Computed values

1. the reaction N2* → 2 N* on Ru(0001) precovered with 11.8 F per nm², 1.02 nm² cell: rev-vdW-DF2 stretched N–N distance of the dissociating bond in the transition state 1.70 Å, magnitude of the TS imaginary frequency with the slab atoms held fixed 567 cm⁻¹, q_Bader(ads) at the TS -1.10 e, ZPE correction to the forward barrier -0.07 eV
2. NH2N(ads) → NH2(ads) + N(ads) on the Mo(321) surface: rev-vdW-DF2 stretched N–N distance of the dissociating bond in the transition state 1.77 Å, magnitude of the TS imaginary frequency with the slab atoms held fixed 534 cm⁻¹, q_Bader(ads) at the TS -1.12 e, ZPE correction to the forward barrier -0.09 eV
3. breakdown of NH2NH already adsorbed on iridium (111) into NH2* and NH*: rev-vdW-DF2 stretched N–N distance of the dissociating bond in the transition state 2.04 Å, magnitude of the TS imaginary frequency with the slab atoms held fixed 344 cm⁻¹, q_Bader(ads) at the TS -0.43 e, ZPE correction to the forward barrier -0.14 eV
4. bond scission in NH2NH* to give NH2* and NH* on the N-terminated ε-TaN(10-11) slab: rev-vdW-DF2 stretched N–N distance of the dissociating bond in the transition state 1.74 Å, magnitude of the TS imaginary frequency with the slab atoms held fixed 590 cm⁻¹, q_Bader(ads) at the TS -0.71 e, ZPE correction to the forward barrier -0.09 eV